First-principles data

scalar-relativistic ωB97M-V gives an isolated neutral Mg–Cl atom pair (lowest electronic state found, head-on collision, by centre-of-mass energy) (remark: not checked against measurements) a distance of closest approach at 1000 eV of 0.3995 Å and a distance of closest approach at 3000 eV of 0.2417 Å.